Crystal, Symmetry, Case, Functional, Result
HgGaTeI, "P3m1, #156", -, HSEsol, calculated smallest valence-to-conduction band gap at the same k-point 1.464 eV; hole effective mass (harmonic mean over directions) 0.346 m0
In2HfO5 (001), "Cmcm, #63", 5.4 Å film, HISS+SOC, calculated smallest valence-to-conduction band gap at the same k-point 3.727 eV
GeSi5 (001), "P2_1/m, #11", "9.5 Å film, hydrogen-capped", HISS, calculated smallest valence-to-conduction band gap at the same k-point 1.975 eV
perovskite calcium metaplumbate, -, -, MS0, calculated smallest valence-to-conduction band gap at the same k-point 0.949 eV